| crystal | symmetry | functional | remark | result |
|---|---|---|---|---|
| HfNbC2 | R-3m | DFT-r2SCAN | - | DOS within ~0.2 eV of EF 0.307 states/eV per atom; Fermi velocity averaged over the Fermi surface 6.640 10⁵ m/s; Drude ħω_p (rms average over x, y and z) 5.820 eV; ωp (basal plane) 5.745 eV; c-axis Drude plasma frequency 5.968 eV; directionally averaged resistivity–mean free path product 10.72 10⁻¹⁶ Ω m² |
| InAsS3 | Cmc21 | HSE06+D3(BJ) | - | softest optical mode frequency at q = 0 (negative if unstable) 35.12 1/cm |
| HfZrAsP | R3m | N12 | - | volume per atom 18.0 Å^3/atom |
| TiNb3Si8 | Cm | r2SCAN-L | doubtful: it includes the strain energy of another functional's geometry | formation energy from the elements -0.34 eV per atom |